BaSnF6 (space group R-3), (14-50) surface by r²SCAN => surface energy σ 0.35 J m-2
BaMg6Ag4 (space group P-6m2) by r²SCAN => ΔEf -0.17 eV atom⁻¹
Zn3BeTe4 (space group P-43m) by the study of doping limits (r2SCAN+rVV10, against HSE06's band edges) => depth of the n-type pinning level below the bottom of the conduction band 1.056 eV, p-type doping limit relative to the valence band maximum -0.69 eV
ordered ZnSn0.5Ge0.5N2 (space group No. 31) by HSE => calculated VBM–CBM gap 1.95 eV